Computed values

crystal, space group, method, result
ordered MgS0.2Se0.2Te0.6, "R3m, rhombohedral", DFT (LDA), computed smallest direct gap 1.397 eV
MgHfAg4, "Cmmm, orthorhombic", OFR2, volume 17.5 Å³ per atom